DFT results

Sr(H2PO2)2 (C2/c) by r²SCAN+rVV10 => first-order pressure coefficient of the electronic gap -8.7 meV/GPa, theoretical ∂Eg/∂(ln V) 0.16 eV, theoretical hydrostatic deformation potential of the lowest direct gap (dE/d ln V) -0.17 eV, B 18.1 GPa
C6H6ClN5 (P2_1) by r²SCAN+rVV10 => first-order pressure coefficient of the electronic gap 31.6 meV/GPa, theoretical ∂Eg/∂(ln V) -0.53 eV, theoretical hydrostatic deformation potential of the lowest direct gap (dE/d ln V) -0.18 eV, B 16.8 GPa
Ba1 Co1 Cr2 O8 (C2/m) by r²SCAN+U => first-order pressure coefficient of the electronic gap -41.8 meV/GPa, theoretical ∂Eg/∂(ln V) 2.74 eV, theoretical hydrostatic deformation potential of the lowest direct gap (dE/d ln V) 2.07 eV, log-log slope of magnetic moment versus volume -0.08, B 65.7 GPa
In2AlVO6 (R3) by r²SCAN+U => first-order pressure coefficient of the electronic gap -7.9 meV/GPa, theoretical ∂Eg/∂(ln V) 1.48 eV, theoretical hydrostatic deformation potential of the lowest direct gap (dE/d ln V) 1.12 eV, log-log slope of magnetic moment versus volume 0.14, B 189 GPa
Nb2Pd3Se8 (Pbam) by r²SCAN => first-order pressure coefficient of the electronic gap -60.4 meV/GPa, theoretical ∂Eg/∂(ln V) 1.31 eV, theoretical hydrostatic deformation potential of the lowest direct gap (dE/d ln V) 1.16 eV, B 21.8 GPa
Ba1 Ge1 Se4 Sr1 (P2_1/m) by r²SCAN+rVV10 => first-order pressure coefficient of the electronic gap -47.2 meV/GPa, theoretical ∂Eg/∂(ln V) 1.61 eV, theoretical hydrostatic deformation potential of the lowest direct gap (dE/d ln V) 0.82 eV, B 34.0 GPa
Zn2P2S7 (C2) by r²SCAN => first-order pressure coefficient of the electronic gap -66.0 meV/GPa, theoretical ∂Eg/∂(ln V) 1.91 eV, theoretical hydrostatic deformation potential of the lowest direct gap (dE/d ln V) 2.37 eV, B 28.9 GPa
C7H2BrF4NO (P-1) by r²SCAN+rVV10 => first-order pressure coefficient of the electronic gap -128 meV/GPa, theoretical ∂Eg/∂(ln V) 1.89 eV, theoretical hydrostatic deformation potential of the lowest direct gap (dE/d ln V) 0.87 eV, B 14.8 GPa
C4H5N3S (P-1) by r²SCAN+rVV10 => first-order pressure coefficient of the electronic gap -189 meV/GPa, theoretical ∂Eg/∂(ln V) 2.29 eV, theoretical hydrostatic deformation potential of the lowest direct gap (dE/d ln V) 0.61 eV, B 12.2 GPa
Ba2PtO3 (Immm) by r²SCAN => first-order pressure coefficient of the electronic gap 7.9 meV/GPa, theoretical ∂Eg/∂(ln V) -0.77 eV, B 97.9 GPa
Cd2 Se1 Te1 (P-4m2) by r²SCAN+rVV10 => first-order pressure coefficient of the electronic gap 44.6 meV/GPa, theoretical ∂Eg/∂(ln V) -2.14 eV, theoretical hydrostatic deformation potential of the lowest direct gap (dE/d ln V) -2.14 eV, B 47.9 GPa
Au2O3 (Fdd2) by r²SCAN => first-order pressure coefficient of the electronic gap 13.4 meV/GPa, theoretical ∂Eg/∂(ln V) -1.24 eV, theoretical hydrostatic deformation potential of the lowest direct gap (dE/d ln V) -1.94 eV, B 92.7 GPa